Simulation summary

compound, space group, system, theory, remark, result
"Ge(111), with one H on each top Ge atom", -, "etch step (*Ge)3GeH + H2O(g) → (*Ge)3Ge(OH) + H2(g) (H2O replacing H), 1.25 nm² cell", r2SCAN+rVV10, "its k-points omit Γ, so the gap may be too wide", "E_LUMO − E_vac of the slab (after the step, any gaseous product desorbed) -3.27 eV"
gaseous InMe2, -, -, PBE0-D3(BJ), -, central-atom-to-ligand In-C distance 2.196 Å; intrinsic atomic orbital partial charge on the central indium 0.63 e; Bader charge of the central In atom 0.77 e
"breaking of the Ge-O bond in a cluster model of GeO2, Ge(OH)2F-OGe(OH)3, on reaction with HF in the aqueous phase", -, "3 further explicit waters, etchant at 1 mol/L, associative path", PBE0-D3(BJ)/SMD//B3LYP-D4, this method missed its lab check, "G(reactant complex) − G(separated reactants) at 25 °C 5.1 kJ mol⁻¹; ΔG_TS1 referenced to the separate reactants (Ge–F bond making and H transfer, T = 25 °C) 16.3 kJ mol⁻¹; relative Gibbs energy of intermediate 1 (adduct, 25 °C, separated reactants = 0) 0.4 kJ mol⁻¹; Gibbs free energy of the second intermediate (adduct) relative to the separated reactants at 25 °C 0.3 kJ mol⁻¹; ΔG‡ for Ge-O bond formation via TS3 measured from the separated reactants at 25 °C 23.7 kJ mol⁻¹; Gibbs free energy of the third intermediate (adduct) relative to the separated reactants at 25 °C 6.3 kJ mol⁻¹"
gaseous Si(OMe), -, name: methoxosilicon, binary-encounter-Bethe (BEB) theory on Hartree-Fock orbitals with an ωB97M-V threshold, not checked against measurements, total ionization cross section at an incident electron energy of 50 eV 7.79 Å²; total ionization cross section at an incident electron energy of 70 eV 8.01 Å²; total ionization cross section at an incident electron energy of 100 eV 7.64 Å²; total ionization cross section at an incident electron energy of 200 eV 5.93 Å²; total ionization cross section at an incident electron energy of 500 eV 3.44 Å²; total ionization cross section at an incident electron energy of 1000 eV 2.07 Å²
H/Si(001)-(2×1) with rebonded SB-type steps, -, "reaction Si2H6(g) + H* → SiH3* + SiH4(g) (exchange with a surface group; the molecule's Si atom gives one of its own H atoms to the leaving group, and takes the surface's) at a surface Si atom that is rebonded to a step, 4.73 nm² cell", transition-state theory on rev-vdW-DF2//r2SCAN+rVV10, not checked against measurements, "lg(k/s⁻¹), adsorbed state → TS, at 800 °C 4.8; lg(k/s⁻¹), adsorbed state → TS, at 1000 °C 6.0"
N_O defect in a-Ga-Zn-O (Ga/Zn = 1/1), -, "at an O site originally bonded to Ga at 1.89 Å, Zn at 1.94 Å, Zn at 1.97 Å, Zn at 2.05 Å", r2SCAN, "a learned potential made the glass; not checked against measurements, and a related check on crystals missed; a single hole may be bound too weakly; one site in one model", donor level (+/0) below Ec 1.40 eV; acceptor level (0/-) below Ec 1.17 eV; donor level (+/0) above Ev 0.30 eV; acceptor level (0/-) above Ev 0.53 eV
PtCaP, "Pmc21, orthorhombic", "r2SCAN structure, axes a < c < b", r2SCAN + Boltzmann transport with a constant mean free path, "not checked against measurements; its Fermi surface is small, so slight doping could change this greatly; it has a gap, or nearly one, in some functional, so may be no metal", "transverse orbital magnetoresistance Δρ/ρ at Bλ = 100 T nm (averaged over three axes) 2.6 %; transverse orbital magnetoresistance Δρ/ρ at Bλ = 1000 T nm (averaged over three axes) 180 %; longitudinal orbital magnetoresistance Δρ/ρ at Bℓ = 100 T nm, averaged over three axes 0.034 %; longitudinal orbital magnetoresistance Δρ/ρ at Bℓ = 1000 T nm, averaged over three axes 0.48 %"
the reactant complex of the gas-phase reaction Hf(CH3)2Cp2 + HOSiH2OSiH2OH → Hf(OSiH2OSiH2OH)(CH3)2Cp + CpH, -, singlet; second reactant: a molecular model of a pair of neighbouring silanols; surface modeled: silica, PW6B95-D3(BJ)//ωB97X-D3(BJ), not checked against measurements, "H_rel (298 K, separated reactants as zero) -32.1 kJ mol⁻¹"
an isolated pair of neutral V and La atoms, -, "lowest electronic state found, classical scattering by the repulsive part of the potential, by centre-of-mass energy", scalar-relativistic LDA, not checked against measurements, momentum transfer cross-section σmt at a collision energy of 100 eV 4.22 Å²; momentum transfer cross-section σmt at a collision energy of 300 eV 2.70 Å²; momentum transfer cross-section σmt at a collision energy of 1000 eV 1.46 Å²; momentum transfer cross-section σmt at a collision energy of 3000 eV 0.770 Å²
a-In–Ga–Zn–O with cation ratio In:Ga:Zn = 2:1:2, -, "O atom (bonded to 2 In, 1 Ga and 1 Zn; 3.92 Å from the defect) at interstitial H (charge -1; as a hydroxyl; nearest metals Zn at 2.3 Å, In at 2.5 Å, Zn at 2.5 Å, In at 2.6 Å and Ga at 2.7 Å)", r2SCAN, "not checked against measurements; a learned potential made the glass; it may ionize in a larger cell; metals trap two of the electrons, and in HSE06 such forms are almost never as stable as charge +1; includes a lasting rearrangement of the glass; without the cell's charged background, about 0.2 eV higher per unit of positive charge; with the core hole its sign may differ", "initial-state oxygen 1s core-electron binding energy minus its mean value in the film without defects -0.18 eV; O 1s binding energy shift in the initial-state approximation, relative to the same atom without the defect -0.11 eV"
alpha-Al2O3, R-3c, "vacancy of Al, charge +1, spin 1, about C1 symmetry, nucleus: Al with 6 O at 1.84 to 2.01 Å, 1.87 Å from the atom with the most spin, mean of 2 alike", HSE06, the state is in doubt, ²⁷Al nuclear quadrupole coupling constant (NQCC) -2.25 MHz; nuclear quadrupole coupling asymmetry η 0.48; spin-up minus spin-down electron count in the atom's Voronoi cell -0.004 electrons; s-orbital spin population in the atom's PAW sphere -0.002 electrons; spin-up minus spin-down p occupation in the atom's PAW sphere -0.004 electrons
antipolar Pbca ZrO2 (010) slab in vacuum (6 cation layers), -, "indexed on a 10.1 × 5.3 × 5.1 Å cell, at -1.5% biaxial strain, bare", r2SCAN+rVV10, not checked against measurements; the k-mesh can miss a band edge, energy from the valence band maximum to the vacuum level (average of both surfaces) 7.63 eV; electron affinity referenced to the mean vacuum level of the two surfaces 3.81 eV; calculated electronic band gap (counting any surface states) 3.82 eV
(010)-oriented monoclinic ZrO2 between two (001)-oriented TiN electrodes with O added at an areal density of 5.5 nm⁻², -, O atom (bonded to 1 Ti at 1.91 Å and 2 Zr at 2.07 to 2.14 Å; bonded to the added Ti; 4.3 Å into the monoclinic ZrO2(010) from the electrode's outer plane) at Ti on Zr's site (3.0 Å into the monoclinic ZrO2(010) from the electrode's outer plane) in a stack, PBEsol ΔSCF on r2SCAN geometries, atoms' shifts narrowly missed their lab check; one small model of the interface, "EB(O 1s, with defect) − EB(O 1s, same atom without defect) 0.08 eV; initial-state component of the O 1s CLS vs. the same atom in the defect-free cell 0.32 eV; final-state (screening) contribution to the O 1s binding energy shift relative to the same atom in the defect-free structure -0.24 eV"
gas-phase dissociative attachment (e + InH3(C2H4) → C2H4 + InH3⁻), -, -, r2SCAN-D4//ωB97X-D3(BJ), not checked against measurements, thermodynamic energy threshold E_thr at 0 K -0.29 eV
a-Si3N4 surface bearing 4.3 NH2 groups and 4.3 NH groups per nm², -, "reaction N-H* + Hf(MeCp)2Me(OMe) → N-Hf(MeCp)2Me* + MeOH (Hf(MeCp)2Me(OMe) = methoxo(methyl)bis(methylcyclopentadienyl)hafnium) at a full inhibitor layer of acetylacetone (enol) (bound by Hacac + NH2* → C5H7O2* + NH3; 3.4 per nm²), 1.16 nm² cell, gas at 10 Pa", transition-state theory on ωB97M-V//r2SCAN+rVV10, "not checked against measurements; from a constrained structure, not a true saddle; its edge-sharing tetrahedra may be unusually reactive; one patch of a glass that a learned potential made; the final products' energy is unknown; the slab has a lower form; with estimated vibrations", "log10 of net reaction events per site per second at 150 °C, disregarding competing reactions -96.2; log10 of net reaction events per site per second at 250 °C, disregarding competing reactions -78.8; log10 of net reaction events per site per second at 350 °C, disregarding competing reactions -66.9"
boron nitride, "F-43m, cubic", "(110) antiphase boundary, after sliding sideways from the ideal structure, under 3% compressive strain along the plane's normal, counting the work against that constant stress", PBEsol on r2SCAN geometries, not checked against measurements, planar fault energy 6013 mJ/m²